DFT results

| compound | space group | case | theory | N(E) within ~0.4 eV of EF [states/eV per atom] |
|---|---|---|---|---|
| V6Ge2P | #157 | neutral germanium on the vanadium site (Ge_V) (13-fold site), 27-atom cell | OFR2 | 0.828 |